amorphous multicomponent oxide with In, Ga and Zn cations in a mole ratio of 3:2:1, In atom (bonded to 5 O at 2.10 to 2.25 Å), defect-free quenched configuration #7 by LAK on r2SCAN geometries (remark: such values missed their lab check, which had only other elements; a learned potential made the glass) → ¹¹⁵In quadrupolar coupling constant C_Q 243 MHz
atomic Cl on the Mo/Si-terminated tetragonal MoSi2(110) surface, chlorine coverage of 1.9 nm⁻², most stable position by r2SCAN+rVV10 on rescaled rev-vdW-DF2 geometries (remark: the same calculation in rev-vdW-DF2 missed its lab check on pure metals) → chemisorption energy of Cl relative to HCl(g) − ½ H₂(g), negative if exothermic -1.43 eV
ligand-exchange pathway from SiH₂(OCH₃)₂ + AlH₃ to SiH₃OCH₃ + AlH₂(CH₃O) in the gas phase by ωB97X-D3(BJ) → reaction entropy ΔS_r (298 K, 1 bar) 25.0 J/(mol K), change in zero-point energy on reaction 3.9 kJ/mol
Ti2AlN (P63/mmc), F migration by the interstitial mechanism, at the highest saddle for diffusion in three dimensions, F next to 1 Al and 3 Ti, host N displaced off the lattice sites by r2SCAN → nearest F–Al separation 1.76 angstrom, nearest F–Ti separation 2.01 angstrom, d(F–nearest occupied ideal Al site) 1.33 angstrom, shortest F–V_N distance 2.6 angstrom
amorphous SiO₂ with one OH group to six Si, containing one interstitial Ge atom, charge 0 e, most stable site in each amorphous cell, cell-averaged by r2SCAN+rVV10 on r2SCAN geometries (remark: not checked against measurements; the glass is a bond-switching model) → dissolution energy relative to bulk Ge 0.98 eV, solution energy (atomic Ge reference) -3.07 eV
Ga-Zn-O in the amorphous phase (Ga:Zn at. ratio 1:2), Ga atom (bonded to 5 O; to 4 O without the defect; 2.68 Å from the defect) at interstitial H (charge -1; as a hydroxyl; nearest metals Zn at 2.5 Å, Zn at 2.6 Å, Ga at 2.7 Å, Zn at 2.7 Å and Ga at 2.7 Å) by HSE06 on r2SCAN geometries (remark: such values missed their lab check; a learned potential made the glass; metals trap two of the electrons, and in HSE06 such forms are almost never as stable as charge +1; includes a lasting rearrangement of the glass) → ⁷¹Ga quadrupole coupling C_Q (eQV_zz/h) 11.2 MHz
hydroxylated α-Al₂O₃(0001), with 15.3 bridging OH per nm², reaction O-H* + Ge(OEt)4 → O-Ge(OEt)3* + EtOH (first ligand exchange), lateral cell size 1.37 nm² by transition-state theory on rev-vdW-DF2//r2SCAN+rVV10 (remark: r2SCAN+rVV10 missed its lab check on barriers; the products lie above the transition state) → log10 k for the surface reaction of the adsorbed reactant (k in s⁻¹, 100 °C) 10.3, log10 k for the surface reaction of the adsorbed reactant (k in s⁻¹, 200 °C) 10.8, log10 k for the surface reaction of the adsorbed reactant (k in s⁻¹, 300 °C) 11.1, log10 k for the surface reaction of the adsorbed reactant (k in s⁻¹, 400 °C) 11.4
SiH₂I₂* → SiH₂I* + I* on F-precovered, Si-terminated NbSi₂(10-12) (16.3 F/nm²), lateral cell area: 1.53 nm² by rev-vdW-DF2 (remark: this method missed its lab check on clean surfaces' barriers; the surface itself rearranges; it may split as it lands; the layer has a lower arrangement that the search missed; the layer rearranges into a higher form than its reference, and a lower one may exist; may include a further rebuilding of the surface; only an estimate, as no saddle converged) → activation barrier relative to the adsorbed reactant 2.35 eV
O incorporated interstitially just under the mixed Co–Si termination of CoSi(100), adsorbate density 10.3 O nm⁻² (8/cell), lowest-energy subsurface position of the weakest-bound atom for depths down to 2.15 Å, remaining adsorbates on the surface by rev-vdW-DF2 → wavenumber ν̃ of the lowest of three localised oxygen vibrations in a static lattice 416 cm-1, wavenumber ν̃ of the second highest of three localised oxygen vibrations in a static lattice 524 cm-1, highest of the three vibrational frequencies of O (host atoms fixed) 682 cm-1
(0001) surface of GaN with an Cl : top-Ga ratio of 3 : 4, ligand transfer Cl* + HCOOH → HCOO* + HCl, which hands HCOO to a top Ga atom (originally bonded to 3 N and 2 Cl), A = 1.05 nm² per surface cell by transition-state theory on rev-vdW-DF2//r2SCAN+rVV10 (remark: r2SCAN+rVV10 missed its lab check on barriers; a higher saddle may lie on the way; the polar slab has an unscreened field) → log10 of the rate in s⁻¹ at which a free site reacts over the barrier with the gas at 1 Torr, 150 °C -7.8, log10 of the rate in s⁻¹ at which a free site reacts over the barrier with the gas at 1 Torr, 250 °C -6.3, log10 of the rate in s⁻¹ at which a free site reacts over the barrier with the gas at 1 Torr, 350 °C -5.2, log10 k (k in s⁻¹) at 150 °C, starting from the adsorbed state 0.9, log10 k (k in s⁻¹) at 250 °C, starting from the adsorbed state 3.2, log10 k (k in s⁻¹) at 350 °C, starting from the adsorbed state 4.8
gaseous Ru(acac)3, name: tris(acetylacetonato)ruthenium by G0W0@ωB97X-D3(BJ)//ωB97X-D3(BJ) (remark: not checked against measurements) → binding energy of the occupied level numbered 13 from the HOMO, degenerate sets counted once 10.8 eV, binding energy of the occupied level numbered 14 from the HOMO, degenerate sets counted once 11.1 eV, binding energy of the occupied level numbered 15 from the HOMO, degenerate sets counted once 12.0 eV, binding energy of the occupied level numbered 16 from the HOMO, degenerate sets counted once 12.5 eV, binding energy of the occupied level numbered 17 from the HOMO, degenerate sets counted once 12.7 eV, binding energy of the occupied level numbered 18 from the HOMO, degenerate sets counted once 12.8 eV
H monomer on Os(0001) by PBEsol (remark: the same calculation in r2SCAN+rVV10 missed its lab check on barriers) → ΔE_hop, easy direction 0.120 eV
gaseous C2H, name: ethynyl radical by binary-encounter-Bethe (BEB) theory on G0W0 levels//ωB97X-D3(BJ) (remark: not checked against measurements) → incident electron energy at maximum ionization cross section 73 eV
unfunctionalized RuAl(110), ordered monolayer of the carboxylic acid C5H10O2 (R-COOH → RCOO* + ½ H2, R = butyl), Γ = 3.99 molecules nm⁻², 1/cell by rev-vdW-DF2 (remark: r2SCAN+rVV10's magnetism here may be an artefact) → N_gauche in the tails 0 per cell, average number of bonds to the surface 2 per molecule, average adsorbate–substrate bond length d(O–Ru) 2.12 angstrom
Zr silicate Zr-O scission by OH⁻ (Zr(OSiH₃)₂(OH)-OSiH₃ cluster, aqueous phase), hydrolysis reaction, 3 additional explicit waters, etchant concentration 1 mol/L by PBE0-D3(BJ)/SMD//B3LYP-D4 (remark: this method missed its lab check; includes the metal's uptake of water; the metal may hold too few waters; forms with a further bridge, which can be much lower, were left out) → relative Gibbs energy of the pre-reactive complex (25 °C, separated reactants as zero) -50.3 kJ/mol, ΔG of the product complex vs. separated reactants (25 °C) -25.0 kJ/mol
diamond cubic Si, Pt at a substitutional site neighboring the H interstitial, ground-state configuration in each charge state by HSE06 (remark: it may have changed its form) → E_f(ε) − E_f(0) for charge state q = 0, biaxial strain ε = +2% in the (001) plane, most favorable orientation -166 meV
6-atom Co nucleus on low-cristobalite SiO₂(101) carrying 4.9 Si-H surface species per nm², most stable structure that is 3D or stands on the surface by r2SCAN+rVV10 → minimum Co–Co distance within the cluster 2.26 angstrom, nearest-neighbour distance to surface H 1.59 angstrom, Bader charge transfer from the cluster to the support (positive when the cluster loses electrons) 0.29 e, μ_spin(cluster), Hirshfeld 13.8 Bohr magnetons, cluster–support adhesion energy, E_adh (gas-phase cluster fixed in the adsorbed geometry as reference, positive for binding) 1.48 eV
cubic Mo (No. 229), O_i–S_Mo defect pair, separated by 4.09 Å, 1 host atom adjacent to both, 5 Mo around O, 108-site supercell by PBEsol on rescaled r2SCAN geometries (remark: not checked against measurements; the interaction reaches far, so further shells and periodic images may matter) → E_bind (> 0 attractive, < 0 repulsive) 0.613 eV
amorphous In-Zn oxide (In:Zn = 1:2), In atom (bonded to 6 O; 3.63 Å from the defect) at two interstitial H from a split H2 (charge 0; as one H on metal and a hydroxyl; the metals nearest to either H are Zn at 1.6 Å, Zn at 2.4 Å, Zn at 2.4 Å, Zn at 2.5 Å and In at 2.6 Å) by r2SCAN (remark: not checked against measurements; a learned potential made the glass; with the core hole its sign may differ) → initial-state In 1s core-level shift (CLS) from the mean In binding energy in the defect-free film 0.01 eV, defect-induced initial-state shift in the In 1s binding energy of the same atom 0.05 eV
CH3CH(CH3)CH3 adsorbed on Al/Cu-terminated η2-CuAl(001) (axes b < c < a) by optB88-vdW//rev-vdW-DF2 (remark: the same calculation in rev-vdW-DF2 missed its lab check) → adsorption energy, with more negative values meaning stronger binding -0.48 eV, formation energy relative to CH₄(g) and H₂(g) 1.42 eV
amorphous In-Ga-Zn oxide (In:Ga:Zn = 2:3:1), Zn atom (bonded to 4 O; 3.35 Å from the defect) at interstitial H (charge +1; as a hydroxyl; nearest metals Ga at 2.5 Å, In at 2.6 Å, Zn at 2.7 Å, In at 2.8 Å and Ga at 2.8 Å) by HSE06 on r2SCAN geometries (remark: such values missed their lab check; a learned potential made the glass; the sign means little, as η is near 1) → C_Q(⁶⁷Zn) -11.7 MHz
zinc-blende ZnS (F-43m), S on Zn's site, net spin 0 μB at charge 0 and 1 μB at charge -1 by HISS (remark: a lower electronic state was found; the carrier changes its orbital on the way; from an extrapolated curve; such barriers missed their lab check, and real ones can be far lower) → electron capture barrier E_b (classical, CCD, initial charge state q = 0) 0.01 eV
tetragonal In (No. 139), bct structure, shear on the (011) plane in the [11-1] direction, remaining stresses relaxed to zero by r2SCAN (remark: in r2SCAN the structure is unstable, or nearly so, even before it's strained) → strain energy at 4.8% shear strain 0.7 meV/atom
monoclinic HfO₂(-111) hydroxylated to 2.3 bridged and 2.3 terminal OH groups/nm², O atom (in C5O5W; bonded to C; O-C 1.15 Å) of the adsorbed product of the step W(CO)6 → W(CO)5* + CO, at a coverage of 0.76/nm² by r2SCAN+rVV10 (remark: the product may have lower forms) → Δz above the uppermost heavy atom of the adsorbate-free surface 4.3 angstrom
rutile SnO₂ (No. 136), Li interstitial, charge state +1, free-carrier scattering neglected, defect concentration 1 × 10²⁰ cm⁻³ by r2SCAN + T-matrix and Boltzmann transport (remark: this method missed its lab check on dopants that give free carriers; the defect's scattering is probably a little low) → mean defect scattering rate of 1.5 THz phonons 0.74 ns⁻¹, mean defect scattering rate of 2 THz phonons 3.0 ns⁻¹, mean defect scattering rate of 3 THz phonons 22 ns⁻¹, mean defect scattering rate of 4 THz phonons 29 ns⁻¹, mean defect scattering rate of 6 THz phonons 46 ns⁻¹, mean defect scattering rate of 8 THz phonons 63 ns⁻¹
amorphous InGaZnO4 with 6.9 OH per nm², C atom (in C8H19N2OW; bonded to N and 3 C; one of 2 alike) of the adsorbed product of the step O-W(NtBu)2(NMe2)* + H2O → O-W(NtBu)2(OH)* + HNMe2 (earlier: W(NtBu)2(NMe2)2 binds at O-H and loses NMe2 as HNMe2), coverage 0.86 per nm² by HSE06 ΔSCF on r2SCAN+rVV10 geometries (remark: its lab check passed, but had no case like this; one small patch, and a learned potential made the glass; the surface is metastable, as it has a lower form; the product may have lower forms) → C 1s BE (vs. E_vac of the adsorbate-free surface, one-point calibration to experiment) 290.86 eV
amorphous multicomponent oxide with In, Ga and Zn cations in a mole ratio of 5:1:3, O atom (bonded to 2 In and 2 Zn; 3.49 Å from the defect) at an O vacancy holding one H (charge -1; as H on metal; the missing O was bonded to 2 In, 1 Ga and 1 Zn; nearest metals Ga at 1.8 Å, In at 2.1 Å, In at 2.2 Å, Zn at 2.2 Å and In at 3.5 Å) by LAK on r2SCAN geometries (remark: such values missed their lab check; a learned potential made the glass; it may ionize in a larger cell; metals trap two of the electrons, and in HSE06 such forms are almost never as stable as charge +1) → ¹⁷O quadrupolar coupling constant C_Q -2.89 MHz
elementary step CH₃OH* ⟶ CH₃O* + H* on a Ru(0001) surface precovered with 4-isopropyltoluene at 0.6 nm⁻², 1.59 nm² cell, cymene: p-cymene by r2SCAN+rVV10//rev-vdW-DF2 (remark: the same calculation in rev-vdW-DF2 missed its lab check on clean surfaces' barriers) → activation barrier relative to the adsorbed reactant 0.73 eV, reverse reaction barrier with respect to separately adsorbed products 1.43 eV
amorphous Ga₂O₃ (a-Ga₂O₃), O atom (bonded to 3 Ga; 3.08 Å from the defect) at an O vacancy (charge +2; the missing O was bonded to 3 Ga; nearest metals Ga at 1.9 Å, Ga at 1.9 Å, Ga at 2.0 Å, Ga at 3.1 Å and Ga at 3.2 Å) by r2SCAN (remark: such values missed their lab check; a learned potential made the glass) → ¹⁷O quadrupolar coupling constant C_Q 4.56 MHz, electric-field-gradient (EFG) asymmetry η 0.53
ligand-exchange pathway from RuHCl(CO)₃ + SiH₄ to RuH₂(CO)₃ + SiH₃Cl in the gas phase by transition-state theory with Eckart tunneling on PBE0-D3(BJ)//ωB97X-D3(BJ) (remark: not checked against measurements; overstated, as the saddle lies below the reactants) → log₁₀ of the rate coefficient in cm³ molecule⁻¹ s⁻¹ at 100 °C in the high-pressure limit -14.4, log₁₀ of the rate coefficient in cm³ molecule⁻¹ s⁻¹ at 200 °C in the high-pressure limit -14.3, log₁₀ of the rate coefficient in cm³ molecule⁻¹ s⁻¹ at 300 °C in the high-pressure limit -14.2, log₁₀ of the rate coefficient in cm³ molecule⁻¹ s⁻¹ at 400 °C in the high-pressure limit -14.1
tetragonal TiO₂ (No. 141), anatase structure, uniaxial tension along [100], all other stress components relaxed by r2SCAN → initial modulus of elasticity 244 GPa
amorphous multicomponent oxide with In, Ga and Zn cations in a mole ratio of 5:1:6, O atom (bonded to 1 In and 3 Zn at 1.95 to 2.14 Å), defect-free quenched configuration #5 by r2SCAN with semicore states (remark: such values missed their lab check; a learned potential made the glass) → ¹⁷O quadrupolar coupling constant C_Q -1.89 MHz